Simulation summary

When Te on Si's site next to a vacancy of Si in diamond cubic Si (space group Fd-3m) (net spin 1 μB at charge +1 and 2 μB at charge 0) is calculated with HISS (remark: the spin is unsure), the ΔQ (+1/0) is 3.80 amu^½ Å and the largest single-atom relaxation between charge states +1 and 0 is 0.31 angstrom.

When a defect pair of a vacant N site and a Mg-for-Si substitution (Va(N)–Mg(Si)) in beta-silicon nitride (N site, CN = 3 (Si), d_avg = 1.73 Å, M = 0 μB (q = -1), 1 μB (q = -2)) is calculated with HISS, the ΔQ (-1/-2) is 2.25 amu^½ Å and the largest single-atom relaxation between charge states -1 and -2 is 0.24 angstrom.

When a defect pair of a vacant O site and an In-for-Hf substitution (Va(O)–In(Hf)) in monoclinic hafnia (O site, CN = 3 (Hf), d_avg = 2.08 Å, M = 0 μB (q = -1), 1 μB (q = -2)) is calculated with HISS, the ΔQ (-1/-2) is 2.34 amu^½ Å and the largest single-atom relaxation between charge states -1 and -2 is 0.14 angstrom.

We ran HISS on interstitial Fe in 4H-SiC (space group P63mc) (net spin 0 μB at charge +2 and 1 μB at charge +1, in a metastable form at charge +1) (remark: a lower electronic state was found) and found that its ΔQ (+2/+1) is 0.84 amu^½ Å and its largest single-atom relaxation between charge states +2 and +1 is 0.07 angstrom.

We ran DD-r2SCAN on a P-for-Si substitution (P(Si)) in α-quartz silica (space group P3221, trigonal) (M_tot = 1 μ_B at q = 0, M_tot = 0 μ_B at q = -1, metastable state at q = 0) (remark: one charge is never the lowest (negative U)) and found that its ΔQ (0/-1) is 8.42 amu^½ Å and its largest single-atom relaxation between charge states 0 and -1 is 1.32 angstrom.

We ran HISS on a Ti-for-Ga substitution (Ti(Ga)) in gallium nitride (total magnetic moment 0 μB for q = +1 and 1 μB for q = 0) and found that its ΔQ (+1/0) is 1.15 amu^½ Å and its largest single-atom relaxation between charge states +1 and 0 is 0.11 angstrom.